{"compound": "O/ML-MoS2 at 8.6 O per nm²", "system": "reaction H2O(g) → O(surface) + H2(g), 1.40 nm² cell", "method": "HSE06//r2SCAN+rVV10", "remark": "not checked against measurements; a rebuilt layer, which a real surface needn't reach", "average reaction energy from zero to this coverage [eV]": 1.65}
{"compound": "clean Cu(100) surface after uptake of 1.0 Br atoms/nm²", "system": "reaction Br(g) → Br(surface), 1.01 nm² cell", "method": "RPBE//r2SCAN+rVV10", "remark": "r2SCAN+rVV10 missed its lab check", "average reaction energy from zero to this coverage [eV]": -2.63}
{"compound": "restructured bare (001) surface of monoclinic HfO2 following uptake of 0.9 HF per nm²", "system": "reaction HF(g) → HF(surface, split or whole), 1.05 nm² cell", "method": "RPBE//r2SCAN+rVV10", "remark": "not checked against measurements", "average reaction energy from zero to this coverage [eV]": -2.23}
{"compound": "slab of AlN(0001) passivated with NH2 on ¾ of its uppermost Al atoms and NH3 on the remaining ¼, after one-for-one replacement of NH2 by Cl to a coverage of 3.0 Cl/nm²", "system": "reaction NH2(surface) + 1/2 Cl2(g) → Cl(surface) + 1/2 N2(g) + H2(g), 1.00 nm² cell", "method": "HSE06//r2SCAN+rVV10", "remark": "not checked against measurements; the polar slab has an unscreened field", "average reaction energy from zero to this coverage [eV]": -0.86}